Crystal  Space group  Case  Theory  Remark  Result
CrRh2  #139  -  r2SCAN+rVV10  -  density of states within about 0.2 eV of the Fermi energy 0.911 states/eV per atom; Fermi velocity averaged over the Fermi surface 4.739 10⁵ m/s
Sc4FeCo3  I4/mmm  (100) surface, 8.7 Å film  HSE06  doubtful: it includes the strain energy of another functional's geometry  specific surface energy 0.6 J m⁻²